First-principles data

When a Ga atom (bonded to 4 O at 1.82 to 1.89 Å) in reduced-density amorphous InGaZnO4 (ρ = 5.53 g cm⁻³) (pristine, quenched model 5) is calculated with HSE06 on r²SCAN geometries (remark: such values missed their lab check; a learned potential made the glass), the quadrupole interaction constant C_Q of the ⁷¹Ga nucleus is 15.3 MHz.